With r2SCAN ΔSCF on r2SCAN+rVV10 geometries, we obtain for a C atom (in C9H24HfN3; bonded to 3 H and C; C-C 1.51 Å; one of 2 alike) of the adsorbed product of the step Hf(NEtMe)4 → Hf(NEtMe)3* + NEtMe* on bare Ge(100), with buckled dimers (p(2×2)) (coverage 0.78 per nm²) (remark: not checked against measurements; the product may have lower forms) a C 1s binding energy shift relative to C bonded to 3 H and one C in gas-phase Hf(NEtMe)4 of -0.52 eV, an initial-state part of the C 1s shift (relative to C bonded to 3 H and C in gaseous Hf(NEtMe)4) of 1.24 eV and a final-state (screening) part of the C 1s shift (relative to C bonded to 3 H and C in gaseous Hf(NEtMe)4) of -1.76 eV.

With PBEsol (partly with r2SCAN force constants) + T-matrix and Boltzmann transport, we obtain for a tantalum-for-aluminum substitution in zinc-blende AlP (space group F-43m) (neutral, 2 unpaired electrons, 1e20 defects/cm³) (remark: the same calculation in r2SCAN missed its lab check; leaves out scattering by the defect's spin or reorientation) an average phonon-defect scattering rate at 1 THz due to force-constant changes only of 0.10 ns⁻¹, an average phonon-defect scattering rate at 1.5 THz due to force-constant changes only of 0.62 ns⁻¹, an average phonon-defect scattering rate at 2 THz due to force-constant changes only of 2.5 ns⁻¹, an average phonon-defect scattering rate at 3 THz due to force-constant changes only of 39 ns⁻¹, an average phonon-defect scattering rate at 4 THz due to force-constant changes only of 76 ns⁻¹ and an average phonon-defect scattering rate at 6 THz due to force-constant changes only of 47 ns⁻¹.